According to PBEsol on r²SCAN+rVV10 geometries, a freestanding Hf$_{0.5}$Zr$_{0.5}$O$_{2}$ membrane with (100) faces and 6 cation layers, derived from the polar oIII polymorph (Pca2_1) (c as polar axis, alternating Hf and Zr planes, 1×2 cell, no passivation, 1 Zn for Hf with 1 O vacancy per cell of 51 Å², dopants in the top cation layer at the face lower in vacuum level before doping) (remark: not checked against measurements) has a Zn solution energy with wurtzite ZnO as source and monoclinic HfO$_{2}$ as sink of -0.148 eV per Zn and a vacuum-level shift on doping at the face where the level was initially higher minus that at the face where it was initially lower of 0.01 eV.
At the r²SCAN+rVV10 level, the etch step (*O)Si(OH)3 + H2O(g) → *OH + Si(OH)4(g) (H2O breaking the last Si-O back bond; once the site has reacted with 2 H2O) on a-SiO$_{2}$ with a free-OH surface coverage of 1.4 groups/nm² (Si site with initial Si-O bond lengths of 1.61, 1.63, 1.63 and 1.63 Å, cleavage of the 1.63 Å bond, 1.45 nm² surface cell) (remark: one patch of a glass that a learned potential made; one site of one small amorphous model; the reference surface relaxed to a lower form; the surface is metastable, as it has a lower form) shows a HOMO level of the slab before the etch step (E$_{vac}$ = 0) of -7.88 eV, a slab LUMO energy vs. vacuum before the reaction step of -2.11 eV and an outward dipole moment of the cell at the TS relative to the unreacted surface of 0.17 e Å.
At the BEEF-vdW on rev-vdW-DF2 geometries level, an ordered monolayer of the carboxylic acid C11H5F17O2 (R-COOH → RCOO* + H*, R = 1H,1H,2H,2H-perfluorodecyl, H* on a surface anion) on bare rutile TiO2(110) (3.49 molecules per nm², 2 per cell) (remark: this kind of calculation missed its lab check; sensitive to the slab's thickness; such changes were mostly too negative; protons moved, so the layer isn't quite the equation's product) shows a WF shift vs. uncoated substrate (flat-band vacuum-level step) of 0.29 eV.
According to RPBE, cubic Y$_{2}$O$_{3}$ (yttrium oxide) (Ia$\bar{3}$) (C-type structure, uniaxial tensile stress along [100]) (remark: past the peak, where the crystal may have given way; past the first instability in r2SCAN) has a tensile Cauchy stress σ at a strain of 21.9% of 31.1 GPa.
At the r²SCAN on r²SCAN+rVV10 geometries level, a surface Si atom (bonded to 3 Co and Si, and to I and Ti of the adsorbate; level with the adsorbate-free surface's top heavy atom) beside intact adsorbed TiI4 on bare CoSi2(111), ending in a Si-Co-Si trilayer (coverage 0.91 per nm²) (remark: partly dissociated, with a bond stretched by over 18%; at best metastable, as a reacted form is lower) shows a Bader effective charge of silicon in the ground state of 0.55 e and a final-state Bader charge of Si, including the core-hole charge of -0.32 e.
At the RPBE on rescaled r²SCAN geometries level, a freestanding 3.08 nm (001) film of tetragonal Pt$_{2}$Si (platinum silicide) (I4/mmm) (21 atomic planes, both outermost planes Si, [010] transport at 300 K) (remark: not checked against measurements) shows a ballistic conductance per unit width for a Fermi level shift of -0.2 eV of 15.7 G₀/nm, a ballistic conductance per unit width for a Fermi level shift of -0.1 eV of 14.9 G₀/nm, a ballistic conductance per unit width for a Fermi level shift of +0.1 eV of 14.5 G₀/nm and a ballistic conductance per unit width for a Fermi level shift of +0.2 eV of 14.4 G₀/nm.
At the r²SCAN level, one impact of a neutral 15 eV Ar atom on initially bare Si(100), with buckled dimers (p(2×2)), after adding 10.2 Cl per nm² (incident along the normal, on a line that passes 1.55 Å from Cl 0.7 Å below the top and 1.81 Å from Cl 1.9 Å below the top, slab at 0 K) (remark: not checked against measurements; one trajectory, not a mean) shows a reaction energy for initial slab + free projectile → relaxed slab + outgoing species at rest of 1.74 eV.
According to r²SCAN + one-dimensional multiphonon theory with HSE06 coupling, the complex formed by As at the Si position and a Si vacancy defect in 4H-SiC (P6$_{3}$mc) (hexagonal and quasi-cubic Si sites, net spin 1 μB at charge -2 and 0 μB at charge -3, metastable configuration at charge -2) (remark: such values missed their lab check badly, and real capture can be far faster) has a direct multiphonon electron capture cross-section at room temperature, charge state -2 of 1.6e-20 cm².
According to r²SCAN on r²SCAN+rVV10 geometries, a C atom (bonded to 3 H and C; one of 9 alike) of intact adsorbed Ta(NtBu)(NEt2)3 on bare Ru(0001) (coverage 0.63 per nm²) (remark: a charge-transfer final state, so the main line may lie higher) has a final-state Bader charge of C, including the core-hole charge of -1.09 e and an increase in the adsorbate's Bader electron population with the core hole (an overestimate of the charge transfer) of 0.65.
At the LAK on r²SCAN geometries level, a Zn atom (neighbours O at 1.97, 1.97, 2.01 and 2.10 Å; nearest metal Ga at 3.11 Å; 3.7 Å from the defect) at an O vacancy with one H 3.9 Å away (charge 0; as H on metal; the missing O was bonded to 2 Ga and 1 Zn; the metals nearest to the vacant site are Zn at 1.4 Å, Ga at 1.9 Å, Ga at 2.3 Å, Zn at 3.1 Å and Zn at 3.7 Å) in amorphous In-Ga-Zn-O (In:Ga:Zn = 1:3:2) (remark: a learned potential made the glass; this form is never the stable one in HSE06) shows a s-orbital spin population in the atom's PAW sphere of 0.003 electrons, a p contribution to the atom's net spin in its projector augmented-wave (PAW) sphere of 0.004 electrons and a d-orbital spin population in the atom's PAW sphere of 0.003 electrons.
According to r²SCAN, H interstitial close to the Si(001)/Al$_{2}$O$_{3}$ interface (0.0 Å into the amorphous Al2O3 from interface 2, the lower (001) face of Si against Al2O3, bonded to 1 Si at charge +1, bonded to 1 Si at charge -1) (remark: one site in one model; one charge is only metastable; the same calculation in HSE06 missed its lab check) has a defect level (+1/-1) above E$_{V}$ of silicon of -0.02 eV.
At the harmonic transition-state theory on r²SCAN+rVV10//rev-vdW-DF2 level, the reaction Mo(C6H6)(CO)3* → Mo(cyclo[CCHCHCHCHCH])(CO)3* + H* on Mo(110) precovered with 11.4 H per nm² (1.75 nm² cell) (remark: the same calculation in rev-vdW-DF2 missed its lab check on clean surfaces' barriers; the barrier may be too high, as the path starts above the reactants' lowest state; may be too fast, as any rise to the separated fragments isn't counted) shows a lg(k$_{fwd}$/s⁻¹) at 200 °C of -11.3, a lg(k$_{fwd}$/s⁻¹) at 300 °C of -6.8, a lg(k$_{fwd}$/s⁻¹) at 400 °C of -3.7 and a log10 of the reactive uptake coefficient at 300 °C, excluding site blocking by the layer of 0.0.
According to ωB97M-V/C-PCM//B3LYP-D4, the aqueous Si(SiH$_{3}$)$_{3}$–Cl + H2O reaction (Si–Cl cleavage, cluster model of Si following a halogen etch) (2 additional explicit water molecules, pure water, associative mechanism) (remark: this method missed its lab check) has an activation free energy at 25 °C (largest rise from the reactants or any earlier minimum) of 32.8 kJ/mol and a lg(k/s⁻¹) per bond from Eyring theory in pure H2O at 25 °C of 7.0.
According to r²SCAN, an O atom (bonded to 1 In, 1 Ga and 1 Zn; 3.39 Å from the defect) at an O vacancy with one H 4.1 Å away (charge +1; as H on metal; the missing O was bonded to 2 Ga and 1 Zn; the metals nearest to the vacant site are Zn at 2.0 Å, Ga at 2.5 Å, Ga at 3.3 Å, In at 3.6 Å and In at 3.7 Å) in low-density amorphous InGaZnO$_{4}$ (4.75 g/cm³) (remark: such values missed their lab check; a learned potential made the glass; includes a lasting rearrangement of the glass) has a ¹⁷O quadrupole coupling constant (C_Q) of 5.73 MHz and an EFG asymmetry parameter η of 0.42.
According to GGA-PBEsol, atomic H_ads on the (110) face of cubic Ru-Al compound RuAl (Pm$\bar{3}$m) (unreconstructed vicinal (5 4 $\bar{1}$) surface, steps along [1$\bar{1}$1], 10.9 Å terraces, one H per 10.3 Å of step, H at the step bonded to 1 step-foot Ru and 1 step-edge Ru) has a vertical position with respect to the bulk-terminated step edge (positive upward) of -0.26 angstrom, a signed horizontal distance from the ideal, unrelaxed step edge (downhill positive) of 1.36 angstrom and a minimum H-Ru distance of 1.77 angstrom.
At the r²SCAN level, an In atom (with a share of the trapped electrons; neighbours O at 2.11, 2.31, 2.34 and 2.34 Å; nearest metal Zn at 2.61 Å; 2.2 Å from the defect) at an O vacancy holding one H (charge -1; as H on metal; the missing O was bonded to 1 In and 3 Zn; nearest metals Zn at 1.9 Å, Zn at 2.1 Å, Zn at 2.1 Å, In at 2.2 Å and Zn at 3.1 Å) in a-InZnO (In:Zn = 1:3) (remark: a learned potential made the glass; it may ionize in a larger cell; metals trap two of the electrons, and in HSE06 such forms are almost never as stable as charge +1) shows a sphere-projected s population difference for the same atom (defective minus defect-free) of 0.17.
At the HSE06 ΔSCF level, an added O atom (bonded to 1 O at 1.45 Å, 1 Zn at 2.12 Å and 1 Hf at 2.21 Å; 1.0 Å into the amorphous HfO2 from the interface) at interstitial O (charge 0; 1.0 Å into the amorphous HfO2 from the interface) in a stack of non-crystalline HfO$_{2}$ layer over a non-crystalline In$_{3}$GaZn$_{2}$O$_{8}$ underlayer (remark: atoms' shifts narrowly missed their lab check; one small model of the interface) shows a core-level shift (CLS) of O 1s from its mean binding energy inside the pristine (defect-free) amorphous HfO$_{2}$ of 1.76 eV.
At the HSE06 on r²SCAN geometries level, an O atom (bonded to 4 In; 2.32 Å from the defect) at an O vacancy (charge +2; the missing O was bonded to 4 In; nearest metals In at 2.2 Å, In at 2.4 Å, In at 2.6 Å, In at 2.7 Å and In at 3.5 Å) in a-InGaO (In:Ga = 2:1) (remark: such values missed their lab check; a learned potential made the glass) shows a ¹⁷O quadrupole coupling constant (C_Q) of -3.44 MHz.
At the LAK on r²SCAN geometries level, an O vacancy with one H 2.5 Å away (charge 0; as H on metal; the missing O was bonded to 1 Ga and 2 Zn; the metals nearest to the vacant site are Ga at 1.6 Å, Zn at 1.7 Å, Zn at 2.3 Å, Ga at 3.2 Å and Ga at 3.4 Å) in a-GaZnO (Ga:Zn = 1:1) (remark: not checked against measurements; a learned potential made the glass; this form is never the stable one in HSE06) shows a standard deviation of the complete electron paramagnetic resonance line shape from hyperfine coupling to indium, gallium and hydrogen nuclei of 27.9 mT, a standard deviation of the full EPR spectrum due to In, Ga and H hyperfine splittings excluding the largest-contributing nucleus of 2.8 mT and an unpaired-spin participation ratio relative to the cell size (about 160 atoms) of 0.043.
According to TASK, substitutional Ga on the As site near the interface of Al$_{2}$O$_{3}$ on In$_{0.5}$Ga$_{0.5}$As(110) (5.1 Å deep in In$_{0.5}$Ga$_{0.5}$As, measured from interface 1 (upper (110) face of In$_{0.5}$Ga$_{0.5}$As against Al$_{2}$O$_{3}$), 2 Ga + 2 In neighbours) (remark: one site in one model; the same calculation in HSE06 missed its lab check) has an effective Hubbard correlation energy U of the defect at charge +1 of 0.27 eV, an effective Hubbard correlation energy U of the defect at charge 0 of 0.42 eV and an effective Hubbard correlation energy U of the defect at charge -1 of 0.42 eV.
At the r²SCAN+rVV10 level, an O atom (in OH; bonded to H, and to Pt of the surface; accepting an H bond from O) of reacted H2O2 (split into 2 × OH (on Pt)) on clean Pt(111) (at a coverage of 0.94/nm²) (remark: other products may be lower) shows an O-H bond distance of 0.97 angstrom, an oxygen–platinum bond distance to the surface of 2.02 angstrom, a H···acceptor distance of the hydrogen bond accepted from O of 1.51 angstrom and a vertical distance above the highest heavy atom of the adsorbate-free surface of 2.0 angstrom.
According to TASK on r²SCAN geometries, 4H-SiC (P63mc) with a substitutional Pb concentration of 3.0×10²¹/cm³ (6.25% of Si lattice sites) (periodically repeated neutral dopants, h site coordinated by 4 C, r2SCAN lattice constants of the pristine host, site symmetry 3m, no SOC) (remark: not checked against measurements; another form is close in energy, and other methods may prefer it; the conduction band edge is ill-defined) has a ΔE$_{C}$ on doping, lowest sublevel of the split edge of -0.132 eV, a fraction of conduction-band-edge spectral weight in the lowest of the split levels of 23 %, a ΔE of the second-lowest split CBM level (doped minus undoped) of 0.116 eV, a spectral weight of the first excited sublevel of the split conduction band minimum (CBM) of 37 %, a doping-induced shift of the third-lowest sublevel of the split conduction band edge of 0.469 eV and a spectral weight of the third-lowest CBM-derived level of 22 %.
At the LAK on r²SCAN geometries level, an O atom (of a hydroxyl; neighbours Ga at 1.99 Å (which has 6 O), In at 2.21 Å (5 O), In at 2.51 Å (6 O); H at 0.982 Å; 0.98 Å from the defect) at interstitial H (charge +1; as a hydroxyl; nearest metals Ga at 2.4 Å, In at 2.6 Å, In at 2.7 Å, Zn at 2.8 Å and In at 3.0 Å) in amorphous In-Ga-Zn oxide (In:Ga:Zn = 3:1:1) (remark: such values missed their lab check; a learned potential made the glass; the sign means little, as η is near 1) shows a ¹⁷O quadrupole coupling constant (C_Q) of -5.41 MHz and an EFG asymmetry parameter η of 0.93.
According to r²SCAN+rVV10//rev-vdW-DF2, IrCp(CO)2 adsorbed on Ir(211) precovered with 7.7 NH per nm² (1.82 nm² cell) (remark: the same calculation in rev-vdW-DF2 missed its lab check on clean surfaces; an adsorbate's ring lies on the surface, and has nearly left its metal; a pose with a barely broken bond is lower; an adsorbed state may be short-lived; it may split as it lands) has a shift in adsorption energy vs. the clean surface (positive if weaker) of 2.10 eV.